First-principles data

tetragonal Pb2TeS [P4/mmm]
functional: DFT-PBEsol
remark: doubtful: the cell and its end members may not have kept one structure
energy of mixing from PbTe and PbS in the Fm-3m structure: 85.83 meV/atom

cubic Pb4Te3S [Pm-3m]
functional: DFT-PBE
remark: doubtful: the cell and its end members may not have kept one structure
energy of mixing from PbTe and PbS in the Fm-3m structure: 57.40 meV/atom